Computed values

r2SCAN+rVV10 gives SnS-type SiGeTe<sub>2</sub> monolayer, SiTe side up and GeTe side down (optimized from a polar starting geometry) (remark: not checked against measurements; another form is lower than the polar one) a shortest Ge-Te distance (Ge with 5 neighbors) of 2.70 Å, a longest Ge-Te distance (Ge with 5 neighbors) of 3.26 Å, a shortest Si-Te distance (Si with 5 neighbors) of 2.64 Å and a longest Si-Te distance (Si with 5 neighbors) of 3.32 Å.